DFT results

Ru in P63/mmc, freestanding (11-20) thin film (t = 0.68 nm), 5-atomic-layer slab, ordered Cl adsorption on the top side at a coverage of 5 × 10¹⁴ atoms/cm²
functional: PBEsol on rescaled r2SCAN geometries
remark: not checked against measurements
energy of adsorption per chlorine atom from 1/2 Cl2, negative when bound, neglecting zero-point vibrations: -2.56 eV